ordered Rb2S0.5Se0.5 (space group No. 166) / r2SCAN-L (remark: doubtful: it includes the strain energy of another functional's geometry) / E_f -1.2 eV atom⁻¹
CaHfO3 (space group R3c) / r2SCAN (remark: doubtful: two programs disagree under PBEsol) / E_f -3.6 eV atom⁻¹ [observed: CaHfO3 (Pnma): formation enthalpy -425.1 kcal/mol (298 K)]
Hf3Ir6Zn2Ga (space group Immm) / PBEsol (remark: without LO-TO splitting) / highest Γ-point phonon frequency 192 1/cm
Sr2AlNbO6 (space group No. 123) / PBEsol (remark: without LO-TO splitting) / highest Γ-point phonon frequency 756 1/cm
W2P (space group No. 140) / r2SCAN / lowest ω_opt(Γ) (< 0 if imaginary) 99.45 1/cm
TaMo2C (space group No. 194) / r2SCAN / cell volume per atom 14 Å³ per atom
D022 TiAl3 / PBEsol / basal-plane ρλ 14.09 10⁻¹⁶ Ω m² / c-axis resistivity–mean free path product 15.17 10⁻¹⁶ Ω m²
MoVSe4 (space group P-6m2) / PBEsol / total magnetic moment per atom 0.1 μ_B/atom
YInS2 (space group R3m) / MACE-MPA-0 (machine-learned potential) / E_f -1.4 eV atom⁻¹
ordered Fe2Al0.5Ga0.5B2 (space group No. 12) / LDA / total magnetic moment per atom 0.6 μ_B/atom
Ba2Mg3CdSb4 (space group C222) / TASK / conduction-band effective mass 0.32 m_0
ordered Cs0.5Rb0.5HI2 (space group No. 97) / PET-MAD-S 1.6 (machine-learned potential) / K0 9 GPa
In4AuSbAs4 (space group No. 44) / r2SCAN / cell volume per atom 29 Å³ per atom
YLuAl2 (space group P4/mmm) / r2SCAN / density 5.901 g cm⁻³ / average nearest-neighbor distance 3.074 Å / mean Y–neighbor distance (8 nearest neighbors) 3.074 Å / mean Lu–neighbor distance (8 nearest neighbors) 3.074 Å
CsRbOsO2F4 (space group Cm), +3% biaxial strain in the (001) plane / B1WC / calculated Eg (direct) 2.959 eV
ordered Ga0.6Al0.4P0.2As0.8 (space group No. 160) / r2SCAN (remark: without LO-TO splitting) / highest Γ-point phonon frequency 386 1/cm